Computed values

single Fe adatom at a close-packed step on the Rh(100) surface | RPBE (remark: the same calculation in r2SCAN+rVV10 missed its lab check on barriers) | terrace migration energy for hopping, upper terrace 0.825 eV | edge-diffusion activation barrier at the lower step edge (hop mechanism) 0.622 eV | step-descent barrier by hopping, from the upper step edge 1.111 eV | ES barrier for descent by hopping, E_saddle(step) − E_saddle(terrace) 0.407 eV | step-down diffusion barrier via atomic exchange, relative to the upper-edge site 0.929 eV | ΔE_ES for the exchange mechanism, E_TS(descent) − E_TS(terrace) 0.224 eV
isolated Hf adatom at the B-type step (triangular microfacet) on Pt(111) | DFT (PBEsol) (remark: the same calculation in r2SCAN+rVV10 missed its lab check on barriers; the adatom is metastable, as it's lower once it enters or rearranges the surface) | terrace migration energy for hopping, upper terrace 0.186 eV | edge-diffusion activation barrier at the lower step edge (hop mechanism) 0.655 eV | step-descent barrier by hopping, from the upper step edge 0.761 eV | ES barrier for descent by hopping, E_saddle(step) − E_saddle(terrace) 0.940 eV | step-down diffusion barrier via atomic exchange, relative to the upper-edge site 0.078 eV | ΔE_ES for the exchange mechanism, E_TS(descent) − E_TS(terrace) 0.257 eV
isolated Sb adatom at the A step of stepped Ir(111) (square microfacet) | RPBE (remark: the same calculation in r2SCAN+rVV10 missed its lab check on barriers) | terrace migration energy for hopping, upper terrace 0.308 eV | edge-diffusion activation barrier at the lower step edge (hop mechanism) 0.679 eV | step-descent barrier by hopping, from the upper step edge 0.181 eV | ES barrier for descent by hopping, E_saddle(step) − E_saddle(terrace) -0.183 eV
single Ru adatom at an A step (square microfacet) of Ru(0001) whose edge carries Sn in every third site | DFT (PBEsol) (remark: the same calculation in r2SCAN+rVV10 missed its lab check on barriers; the adatom is metastable, as it's lower once it enters or rearranges the surface; a lower route may have been missed; functionals disagree on its spin; the added element's arrangement is assumed) | terrace migration energy for hopping, upper terrace 0.808 eV
single Hf adatom at a close-packed step on the Ta(110) surface | r2SCAN+rVV10 (remark: this method missed its lab check on barriers; the program warned about an electronic state; the slab's magnetism may be an artefact) | terrace migration energy for hopping, upper terrace 0.330 eV | edge-diffusion activation barrier at the lower step edge (hop mechanism) 0.373 eV | step-descent barrier by hopping, from the upper step edge 1.661 eV | step-down diffusion barrier via atomic exchange, relative to the upper-edge site 0.513 eV
Al/Al(111), single adatom at an A-type step with alternating Al and Ag edge atoms | RPBE (remark: the same calculation in r2SCAN+rVV10 missed its lab check on barriers; the adatom is metastable, as it's lower once it enters or rearranges the surface; the added element's arrangement is assumed) | terrace migration energy for hopping, upper terrace 0.030 eV | edge-diffusion activation barrier at the lower step edge (hop mechanism) 0.366 eV | step-descent barrier by hopping, from the upper step edge 0.383 eV | ES barrier for descent by hopping, E_saddle(step) − E_saddle(terrace) 0.343 eV | step-down diffusion barrier via atomic exchange, relative to the upper-edge site 0.029 eV | ΔE_ES for the exchange mechanism, E_TS(descent) − E_TS(terrace) -0.011 eV
isolated Au adatom at the B-type step (triangular microfacet) on Ti(0001) | DFT (PBEsol) (remark: the same calculation in r2SCAN+rVV10 missed its lab check on barriers) | terrace migration energy for hopping, upper terrace 0.083 eV | edge-diffusion activation barrier at the lower step edge (hop mechanism) 0.187 eV | step-descent barrier by hopping, from the upper step edge 0.809 eV | ES barrier for descent by hopping, E_saddle(step) − E_saddle(terrace) 0.808 eV | step-down diffusion barrier via atomic exchange, relative to the upper-edge site 0.263 eV | ΔE_ES for the exchange mechanism, E_TS(descent) − E_TS(terrace) 0.262 eV
isolated Pt adatom at the B-type step (triangular microfacet) on Os(0001) | DFT (PBEsol) (remark: the same calculation in r2SCAN+rVV10 missed its lab check on barriers) | terrace migration energy for hopping, upper terrace 0.391 eV | edge-diffusion activation barrier at the lower step edge (hop mechanism) 0.788 eV | step-descent barrier by hopping, from the upper step edge 0.316 eV | ES barrier for descent by hopping, E_saddle(step) − E_saddle(terrace) -0.178 eV
a single Mg adatom at a close-packed step of Nb(110) | RPBE (remark: the same calculation in r2SCAN+rVV10 missed its lab check on barriers; the slab's magnetism may be an artefact) | terrace migration energy for hopping, upper terrace 0.078 eV | edge-diffusion activation barrier at the lower step edge (hop mechanism) 0.134 eV | step-descent barrier by hopping, from the upper step edge 0.456 eV | ES barrier for descent by hopping, E_saddle(step) − E_saddle(terrace) 0.426 eV | step-down diffusion barrier via atomic exchange, relative to the upper-edge site 0.976 eV | ΔE_ES for the exchange mechanism, E_TS(descent) − E_TS(terrace) 0.947 eV
isolated Bi adatom at the B-type step (triangular microfacet) on Pd(111) | RPBE (remark: the same calculation in r2SCAN+rVV10 missed its lab check on barriers; the slab's magnetism may be an artefact) | terrace migration energy for hopping, upper terrace 0.102 eV | edge-diffusion activation barrier at the lower step edge (hop mechanism) 0.484 eV | step-descent barrier by hopping, from the upper step edge 0.775 eV | ES barrier for descent by hopping, E_saddle(step) − E_saddle(terrace) 0.710 eV | step-down diffusion barrier via atomic exchange, relative to the upper-edge site 0.146 eV | ΔE_ES for the exchange mechanism, E_TS(descent) − E_TS(terrace) 0.082 eV
a single Ni adatom at an A step (with a square microfacet) of Mg(0001) | r2SCAN+rVV10 (remark: this method missed its lab check on barriers; the adatom is metastable, as it's lower once it enters or rearranges the surface; it may sink or react before it hops) | terrace migration energy for hopping, upper terrace 0.120 eV | edge-diffusion activation barrier at the lower step edge (hop mechanism) 0.766 eV | step-descent barrier by hopping, from the upper step edge 0.694 eV | ES barrier for descent by hopping, E_saddle(step) − E_saddle(terrace) 0.475 eV | step-down diffusion barrier via atomic exchange, relative to the upper-edge site 0.001 eV | ΔE_ES for the exchange mechanism, E_TS(descent) − E_TS(terrace) -0.219 eV
isolated Au adatom at the A step of stepped Ag(111) (square microfacet) | r2SCAN+rVV10 (remark: this method missed its lab check on barriers) | terrace migration energy for hopping, upper terrace 0.080 eV | edge-diffusion activation barrier at the lower step edge (hop mechanism) 0.356 eV | step-descent barrier by hopping, from the upper step edge 0.427 eV | ES barrier for descent by hopping, E_saddle(step) − E_saddle(terrace) 0.319 eV | step-down diffusion barrier via atomic exchange, relative to the upper-edge site 0.199 eV | ΔE_ES for the exchange mechanism, E_TS(descent) − E_TS(terrace) 0.091 eV
a single Fe adatom at a close-packed step of W(110) | r2SCAN+rVV10 (remark: this method missed its lab check on barriers; the slab's magnetism may be an artefact) | terrace migration energy for hopping, upper terrace 0.509 eV | edge-diffusion activation barrier at the lower step edge (hop mechanism) 0.587 eV | step-descent barrier by hopping, from the upper step edge 1.068 eV | ES barrier for descent by hopping, E_saddle(step) − E_saddle(terrace) 0.824 eV | step-down diffusion barrier via atomic exchange, relative to the upper-edge site 1.629 eV | ΔE_ES for the exchange mechanism, E_TS(descent) − E_TS(terrace) 1.384 eV
isolated Mg adatom at the A step of stepped Re(0001) (square microfacet) | RPBE (remark: the same calculation in r2SCAN+rVV10 missed its lab check on barriers) | terrace migration energy for hopping, upper terrace 0.070 eV | edge-diffusion activation barrier at the lower step edge (hop mechanism) 0.257 eV | step-descent barrier by hopping, from the upper step edge 0.390 eV | ES barrier for descent by hopping, E_saddle(step) − E_saddle(terrace) 0.332 eV